Calculations on Ba2Mg2P2O (space group I4/mmm) with PBEsol (remark: doubtful) yield a harmonic mean of the directional hole effective masses of 0.503 mₑ.
With r²SCAN, we obtain for LaCuO3 (space group R-3c) (-1% biaxial strain in the (10-10) plane) a lowest zone-centre optic mode frequency (negative when imaginary) of 65.86 1/cm.
With TM, we obtain for Sc2GeSe4 (space group Fd-3m) (remark: doubtful: it includes the strain energy of another functional's geometry) a formation energy of -1.23 eV atom⁻¹.
Calculations on GaZn2AgO4 (space group I-42m) with HSE06 yield a theoretical min. direct gap of 1.929 eV.